1. O-site vacancy in 1:1 Ga:Sn amorphous oxide (cation atomic ratio), mean over sites: HISS (remark: a learned potential made the glass; not checked against measurements) lowest single-hop barrier, charge +2, vacancy moving 0.75 eV